Computed values

Within GGA-PBEsol, the (100) surface of Cs2SnCl2At2 in I4/mmm (11.1 Å film) is found to have an electron affinity χ of 2.96 eV.
A (110) slab of indium manganese iodide (InMnI3) in C2/m (8.5 Å thick film) was studied in BEEF-vdW (remark: not the ground state), where its electron affinity χ equals 4.65 eV.
An atomically thin sheet of In5Ga3Te4Se4 in Cm (1L nanosheet) was studied in HSE12s (remark: doubtful), where its electron affinity χ equals 4.04 eV.
Within HISS+SOC, a (010) slab of cesium tin mercury telluride (Cs2SnHg2Te4) in C2/m (9.4 Å thick film) is found to have an electron affinity χ of 2.76 eV.
the ordered Mg0.4Zn0.6S (100) surface in I-4m2 (5.8 Å thick film) was studied in GGA-PBEsol, where its electron affinity χ equals 3.58 eV.
Within r2SCAN+D3(BJ), an atomically thin sheet of CaSb2O4 in C2/m (2-layer slab) is found to have an electron affinity χ of 2.09 eV.
A sheet of YHBrI was studied in r²SCAN (remark: doubtful), where its electron affinity χ equals 2.55 eV.
Within PBEsol+D3(BJ), a sheet of Ga3TeSeS in Cm (2 layers) (remark: doubtful) is found to have an electron affinity χ of 3.86 eV.
Within GGA-PBEsol, Br replacing I (BrI) in a sheet of NbO2I (12.5% Br doping) (remark: doubtful) is found to have an electron affinity χ of 4.99 eV.
A (010) slab of sodium gallium oxide (NaGaO2) in Pna21 (3.6 Å thick film) was studied in GGA-PBEsol, where its electron affinity χ equals 3.18 eV.
the Sr2CuO2Br (11-20) surface in R-3m (8.0 Å thick film) was studied in HSEsol, where its electron affinity χ equals 1.41 eV.
The (10-11) surface of SrTiO3 in R-3 (4.4 Å film) was studied in PBEsol+U, where its electron affinity χ equals 0.57 eV. When SrTiO3 (Pm-3m) is measured, the electron affinity is 3.9 eV.
Within TASK, the Ag2CdSiSeTe3 (010) surface in Cm (4.4 Å thick film) is found to have an electron affinity χ of 2.70 eV.
Within HSE06+D3, a sheet of CdI2 in P-3m1 (4 layers) is found to have an electron affinity χ of 3.65 eV.
Within r²SCAN, the (010) surface of InGa3AlP5 in Cm (7.8 Å film) is found to have an electron affinity χ of 4.07 eV.
the Hg2ZnSeTe2 (010) surface in Cm (8.8 Å thick film) was studied in GGA-PBEsol, where its electron affinity χ equals 4.27 eV.
Within r²SCAN, the Bi2O2Se (100) surface in C2/c (12.4 Å thick film) is found to have an electron affinity χ of 2.81 eV.
A (11-20) slab of rubidium yttrium thallium sulfide (RbY2TlS4) in P-6m2 (10.0 Å thick film) was studied in r²SCAN, where its electron affinity χ equals 1.98 eV.
A sheet of Sc2O2ClBr in Pmm2 (1 layer) was studied in N12 (remark: doubtful), where its electron affinity χ equals 4.20 eV.
Within TASK, the ScSH (11-20) surface in P-6m2 (3.5 Å thick film) is found to have an electron affinity χ of 5.22 eV.
Within LDA, a (110) slab of cadmium telluride (CdTe) in Pnma (7.9 Å thick film) is found to have an electron affinity χ of 4.17 eV. Experiment gives CdTe (zinc blende, F-43m) an electron affinity of 4.28 eV (300 K).
Within GGA-PBEsol, the (100) surface of Mg2ZnO3 in Cmc21 (9.8 Å film) is found to have an electron affinity χ of 2.99 eV.
Within rev-vdW-DF2, an atomically thin sheet of AsO2 in Pnma (2-layer slab) is found to have an electron affinity χ of 5.64 eV.
Within GGA-PBEsol, a (10-10) slab of cesium vanadium iodide (CsVI3) in P63/mmc (6.9 Å thick film) (remark: not the ground state) is found to have an electron affinity χ of 2.58 eV.
Within r2SCAN+D3(BJ)-ATM, the half-Heusler TiRhSb (110) surface in F-43m (8.6 Å thick film) is found to have an electron affinity χ of 4.07 eV.
A (10-10) slab of cadmium zinc selenide (Cd2ZnSe3) in P31m (6.3 Å thick film) was studied in HISS, where its electron affinity χ equals 3.59 eV.
A (010) slab of strontium tin sulfide (SrSnS2) in Cm (11.7 Å thick film) was studied in GGA-PBEsol, where its electron affinity χ equals 2.62 eV.
A (110) slab of cesium iridium hydride (Cs3IrH6) in Fm-3m (9.5 Å thick film) was studied in GGA-PBEsol, where its electron affinity χ equals 1.69 eV.
A (010) slab of calcium scandium bismuth oxide (Ca2ScBiO6) in P21/c (5.8 Å thick film) was studied in r²SCAN, where its electron affinity χ equals 4.06 eV.
Within HSE, the B5N4P (100) surface in I-4 (12.1 Å thick film) is found to have an electron affinity χ of 4.07 eV.
A (001) slab of potassium mercury chloride (K2HgCl4) in C2/m (6.9 Å thick film) was studied in r²SCAN, where its electron affinity χ equals 2.67 eV.
Within WC, a (10-10) slab of barium thallium antimonide (BaTlSb) in P63mc (8.4 Å thick film) is found to have an electron affinity χ of 2.33 eV.